Simulation summary

formula; symmetry; case; functional; remark; result
IGZO; P2/m; Ti-on-Ga substitution (Ti_Ga), Ga and Zn ordered in rows, charge +1, atom: Zn with 5 O at 1.95 to 2.46 Å, 3.3 Å from the defect; PBEsol ΔSCF on r²SCAN geometries; such values missed their lab check, which had only other elements; Zn 2p BE shift vs. pristine crystal 0.42 eV
decomposition of adsorbed Si3H8 to adsorbed SiH3SiH2SiH2 and adsorbed H on the silicon-terminated (10-11) face of hexagonal MoSi2; -; -; r²SCAN+rVV10//rev-vdW-DF2; "the same calculation in rev-vdW-DF2 missed its lab check; the saddle has no imaginary mode on a rigid slab; the saddle is mainly another motion than the bond's breaking"; "transition-state energy relative to the adsorbed reactant 0.30 eV; apparent activation barrier, referenced to the gas-phase reactant -0.19 eV"
vapor-phase ligand metathesis of CuI with AlH3 giving CuH and AlH2I; -; -; collision-limit rate theory on PW6B95-D3(BJ)//ωB97X-D3(BJ); "not checked against measurements; no saddle was found, and the real rate may be far lower; the pair may be trapped as a complex"; "base-10 logarithm of an upper limit to the limiting high-pressure rate constant k∞ in cm³ molecule⁻¹ s⁻¹ at 100 °C -11.1; base-10 logarithm of an upper limit to the limiting high-pressure rate constant k∞ in cm³ molecule⁻¹ s⁻¹ at 200 °C -10.6; base-10 logarithm of an upper limit to the limiting high-pressure rate constant k∞ in cm³ molecule⁻¹ s⁻¹ at 300 °C -10.3; base-10 logarithm of an upper limit to the limiting high-pressure rate constant k∞ in cm³ molecule⁻¹ s⁻¹ at 400 °C -10.1"
methylated a-SiO2 slab modeling SiOCH, bearing 2.8 Si-CH3 groups and 1.4 OH groups per nm²; -; "tricarbonyl(trimethylenemethane)ruthenium adsorbed on a full inhibitor layer of bis(dimethylamino)dimethylsilane (bound by SiMe2(NMe2)2 + H* → SiC4H12N* + C2H7N; 0.7 per nm²), A = 1.45 nm² per cell"; ωB97M-V//r²SCAN+rVV10; "not checked against measurements; one patch of a glass that a learned potential made; the slab may have a lower form"; molecular adsorption energy (negative if bound) -0.62 eV